Calculated properties

BaBiS2Br in I4mm / GGA-PBEsol / calculated band gap: 0.00 eV
B$_{3}$Al$_{2}$NP$_{4}$ in Cm, monoclinic / GGA-PBEsol / calculated band gap: 0.00 eV